| formula | space group | system | functional | remark | electron affinity [eV] | expt. |
|---|---|---|---|---|---|---|
| GaO3Si(11-20) | P-31m | 9.4 Å film | r²SCAN | - | 3.8 | - |
| Br4Cl2NiRb2(101) | I4/mmm | 11.6 Å film | SG4 | - | 5.5 | - |
| Ge4SeTe3 | P2/c | (110) surface, 10.4 Å film | PBEsol | doubtful: the cells may differ in a second way, such as a distortion that only some of them made, so their differences needn't come from the stated change | 3.8 | - |
| alpha-gallium(II) bromide(001) | - | 15.0 Å film | WC | - | 3.3 | - |
| NiWO4 (nickel(II) tungstate) | P21/c | (001) slab, 5.0 Å film | PBEsol+U | - | 4.4 | - |
| Au2Ba2Sn(010) | Immm | 6.4 Å film | PBEsol | - | 3.0 | - |
| AsFSrZn | - | (100)-cut slab, about 8 Å thick, with Bi for the outermost As | AM05 | - | 2.3 | - |
| CdInSbS | R3m | (11-20) surface, 6.6 Å film | TM | - | 4.0 | - |
| Hg2MgSSe2(010) | Cmc21 | 10.9 Å film | HLE16 | - | 5.4 | - |
| NaAlF4 (sodium tetrafluoroaluminate) | Cmcm | (110) slab, 3.5 Å film | PBEsol | - | 2.1 | - |
| Ag2NaSe2Tl(11-20) | P-3m1 | 4.5 Å film | HSE06 | - | 2.7 | - |
| AgLaSe3Sr(100) | P21/m | 15.3 Å film | r²SCAN | - | 3.9 | - |
| rock-salt strontium sulphide(110) | Fm-3m | 8.4 Å film | rVV10 | - | 2.3 | - |
| Na4GaI5 | C2/m | (010) surface, 9.1 Å film | HSE06 | - | 1.9 | - |
| AlP (aluminium phosphide) | P42/mnm | (001) slab, 11.7 Å film | TASK | - | 3.2 | - |
| Br6InSnY(11-20) | P312 | 14.8 Å film | r²SCAN | - | 3.1 | - |
| As2Be2LiNa(11-20) | P-3m1 | 5.7 Å film | PBEsol | - | 3.4 | - |
| K2ZnF4 (potassium tetrafluorozincate) | I4/mmm | (100) slab, 10.2 Å film | r²SCAN | - | 1.1 | - |
| AgC2Li(11-20) | P-6m2 | 9.4 Å film | PBEsol | - | 4.6 | - |
| Zn4O3S | I-42m | (100) surface, 7.2 Å film | r²SCAN | - | 4.3 | - |
| CaNO2Ta(100) | I4/mcm | 5.4 Å film | SOGGA | - | 2.5 | - |
| Cl3RbSr(001) | Pnma | 3.8 Å film | r2SCAN+SOC | - | 1.6 | - |
| Mg2O3Zn(100) | Cmc21 | 9.8 Å film | HSEsol | - | 2.5 | - |
| Al2AsBP2(100) | I-4m2 | 9.1 Å film | r2SCAN+D4+SOC | - | 5.0 | - |
| half-Heusler AsIrTi(110) | - | 6.2 Å film | HISS+SOC | - | 4.0 | - |
| Pb2SnS3 | Imm2 | (100) surface, 8.3 Å film | HSE06 | - | 3.2 | - |
| CsI3V(10-10) | P63/mmc | 20.7 Å film | mBEEF | not the ground state | 2.4 | - |
| Cd2CuO8P2(001) | P-1 | 19.5 Å film | HISS | - | 3.5 | - |
| BaMgY2O5 | Immm | (100) surface, 3.8 Å film | TPSS | - | 1.4 | - |
| KZrSe2F | P21/m | (010) surface, 5.7 Å film | LDA | - | 4.3 | - |
| ThS2 (thorium(IV) sulfide) | Fm-3m | (110) slab, 11.7 Å film | PBEsol | - | 3.0 | - |
| HfO2 | Pca21 | (110) surface, 10.9 Å film | HISS | - | 1.3 | HfO2 (phase not stated): electron affinity 2.5 eV |